BaGd2NiO5 [Immm]
functional: PBEsol, quasi-harmonic to first order
average linear thermal expansion coefficient at 300 K (PBEsol): 12.5 ppm/°C
linear thermal expansivity α averaged from 300 K to 1000 K using the PBEsol functional: 13.6 ppm/°C
PBEsol Grüneisen parameter γ at 300 K: 1.99
isochoric thermal pressure coefficient at 300 K calculated with the PBEsol functional: 5.18 MPa/K